Simulation summary

r2SCAN+rVV10 run on Ni(111)/TiO2(101) (anatase type) (remark: this method failed a lab check: a work of adhesion's change between two substrates) finished: interfacial cleavage energy = 1.12 J m-2, work of adhesion (capped at twice the metal surface energy) = 1.12 J m-2, equilibrium contact angle = 123 degrees [expt.: Ni on TiO2: work of adhesion 1.76 J/m² (liquid metal, sessile drop)]